According to transition-state theory on rev-vdW-DF2//r²SCAN+rVV10 (no better than guessing on published processes), the initial uptake of tricarbonyl(trimethylenemethane)ruthenium after the inhibitor aniline (100 Pa; a layer with a one-molecule gap in each cell wherever it stays) on bare Ru(0001) versus dried amorphous SiO2, with strained, exposed Si and 1.4 free OH per nm² (precursor at 10 Pa) (remark: this method missed its lab check on sticking probabilities; first steps on ideal surfaces, not a film's selectivity; one patch of a glass that a learned potential made; the slab has a lower form; this approach missed its lab check on selectivity; uptake on Ru(0001) may be too high) has a log10 of the uptake rate on Ru(0001) over that on dried SiO2 (150 °C) of 11.3.